First-principles data

the reaction chd* → cyclo[CH2CHCHCHCHCH]* + H* on Ir(111) precovered with 2.9 PF3 per nm² (1.03 nm² cell, chd: 1,3-cyclohexadiene) was studied in RPBE//rev-vdW-DF2, where its activation barrier from the adsorbed reactant equals 0.76 eV and its energy of the transition state less that on the clean surface, both relative to the gas equals 0.82 eV.